Computed values

- GaN, complex of substitutional calcium on the gallium site and substitutional sulfur on the nitrogen site, net spin moment: 1 μB for charge +1, 0 μB for charge 0: DD-r2SCAN (+1/0) charge transition level above the VBM 0.57 eV, (+1/0) charge transition level below the CBM 3.13 eV
- hexagonal La2O3(0001) hydroxylated to 10.0 OH/nm², reaction O-ZrCl3* + H2O → O-ZrCl2(OH)* + HCl (co-reactant's ligand exchange; following O-H* + ZrCl4 → O-ZrCl3* + HCl; the grafted Zr is bonded to one O and two OH of the surface), A = 1.20 nm² per surface cell: transition-state theory on r2SCAN+rVV10 (remark: this method missed its lab check on barriers; the barrier may be largely the molecule's release from another site; the products lie above the transition state) log10 of the rate constant in s⁻¹ from the adsorbed state at 400 °C 6.5
- a free-standing (010) film of 6 cation layers cut from antipolar orthorhombic (Pbca) Hf0.5Zr0.5O2, indexed on a 10.0 × 5.2 × 5.1 Å cell, Hf and Zr in alternate planes, at +3% biaxial strain, bare: LDA on r2SCAN+rVV10 geometries (remark: not checked against measurements; it may have no barrier to the lower form; only metastable) absolute difference in E_vac between the top and bottom surfaces 0.03 eV
- amorphous Ga-Zn mixed oxide with a molar Ga-to-Zn ratio of 1:1, O atom (neighbours Ga at 1.84 Å (which has 4 O), Ga at 1.92 Å (5 O), Zn at 1.97 Å (4 O)), pristine structure from quench run 6, 1 eV line broadening, absolute energy scale set by the measured peak of ZnO: r2SCAN with half a core hole (remark: such values missed their lab check; a learned potential made the glass) E_onset (O K-edge, σ = 0.25 Mb) 532.48 eV, O K-edge XAS centroid (528–548 eV) 539.16 eV, photon energy of the 1st of 3 absorption maxima at the oxygen K edge 535.1 eV, energy position of oxygen K-edge XANES peak 2 of 3 538.3 eV, O K-edge XAS peak energy E_peak (3rd of 3) 543.6 eV
- amorphous In-Zn mixed oxide with a molar In-to-Zn ratio of 1:2, O atom (bonded to 2 In and 2 Zn; 2.90 Å from the defect) at an O vacancy with one H 3.9 Å away (charge -1; as H on metal; the missing O was bonded to 1 In and 3 Zn; the metals nearest to the vacant site are In at 1.7 Å, Zn at 1.8 Å, In at 2.4 Å, In at 2.5 Å and Zn at 3.2 Å): HSE06 on r2SCAN geometries (remark: such values missed their lab check; a learned potential made the glass; it may ionize in a larger cell; metals trap two of the electrons, and in HSE06 such forms are almost never as stable as charge +1; includes a lasting rearrangement of the glass) nuclear quadrupole coupling constant C_Q of ¹⁷O -2.98 MHz
- amorphous In-Zn mixed oxide with a molar In-to-Zn ratio of 1:3, O atom (bonded to 1 In and 3 Zn; 3.18 Å from the defect) at interstitial H (charge -1; as H on metal; nearest metals Zn at 1.7 Å, In at 1.9 Å, Zn at 2.2 Å, In at 2.5 Å and Zn at 2.9 Å): LAK on r2SCAN geometries (remark: such values missed their lab check; a learned potential made the glass; usually not the lowest form at this charge) nuclear quadrupole coupling constant C_Q of ¹⁷O 3.20 MHz
- the reaction Ir(CH2CHCH)* → Ir* + CH2CHCH* on Ir(100): RPBE//rev-vdW-DF2 intrinsic activation energy of the surface step, from the adsorbed reactant 0.69 eV
- amorphous oxide with a metal composition of In:Ga:Zn = 2:3:1, O atom (bonded to 2 In, 1 Ga and 1 Zn; 3.45 Å from the defect) at an O vacancy holding one H (charge +1; as H on metal; the missing O was bonded to 2 In and 2 Ga; nearest metals In at 2.1 Å, Ga at 2.2 Å, Ga at 2.4 Å, In at 2.5 Å and Zn at 2.9 Å): r2SCAN (remark: such values missed their lab check; a learned potential made the glass) nuclear quadrupole coupling constant C_Q of ¹⁷O -2.26 MHz, quadrupolar asymmetry parameter η_Q 0.80
- amorphous oxide with a metal composition of In:Ga:Zn = 1:1:4, Zn atom (bonded to 4 O; 3.55 Å from the defect) at an O vacancy (charge +2; the missing O was bonded to 1 In and 3 Zn; nearest metals Zn at 1.8 Å, Zn at 2.0 Å, Zn at 2.2 Å, In at 2.4 Å and Ga at 3.5 Å): r2SCAN (remark: such values missed their lab check; a learned potential made the glass) QCC C_Q for Zn-67 17.1 MHz, quadrupolar asymmetry parameter η_Q 0.76
- supported Pt cluster (2 atoms) on clean TiO2(110) in the rutile structure, unreacted adsorbed state: r2SCAN+rVV10 (remark: this method missed its lab check; the heaped form may be barely stable, or a saddle; depends on the slab's thickness) E_upright/heaped − E_flat 1.40 eV
- SrF2 (Fm-3m), (110) surface, fluorite-type structure, 16.4 Å slab, relaxed in the 1×1 cell, cut between atomic planes 2.05 Å apart, with Sr and F outermost on both sides, for the Sr atom 0.13 Å below the outermost atom: r2SCAN outward relaxation relative to the bulk-terminated position -0.14 Å, displacement parallel to the surface from the ideal bulk site 0.00 Å, Bader charge 1.72 e, shortest Sr-F interatomic distance 2.403 Å
- HfSi growth by thermal ALD from sequential pulses of HfCl4 and SiH4 on Si-terminated HfSi(210) (indexed with b < c < a), doses: 10 Pa for 2 s then 100 Pa for 10 s, with 5 s purges: a mean-field microkinetic model on RPBE//rev-vdW-DF2 (worse than guessing on published processes) (remark: this model missed its lab check; no growth of HfSi; that may be false, as this functional puts deposition too far uphill) net Hf growth per cycle at 400 °C 0.00 atoms/nm², net Si growth per cycle at 400 °C 0.00 atoms/nm²